Task: estimate the HSE06-D3(BJ)//r2SCAN+rVV10 with a ωB97M-V cluster correction result for the etch step (*O)3Si(OSi(CH3)3) + HF(g) + NH3(g) → (*O)2SiF(OSi(CH3)3) + *OH + NH3(g) (HF breaking the Si-O back bond, with NH3 as the proton's relay) on amorphous SiO2 bearing 2.1 trimethylsiloxy groups and 2.1 OH groups per nm² (at the Si that starts bonded to O at 1.59, O at 1.61, O at 1.65 and O at 1.65 Å, whose 1.61 Å bond breaks, 1.45 nm² cell) (remark: not checked against measurements; a better way to the gas may need less; one patch of a glass that a learned potential made; one site of one small amorphous model).
Answer: desorption energy E_des of the volatile product 0.60 eV